## gaseous HfH(NMe2)3⁺, doublet, cation of: tris(dimethylamido)hydridohafnium
ωB97X-D3(BJ) results
maximum N–Hf–N valence angle: 116 deg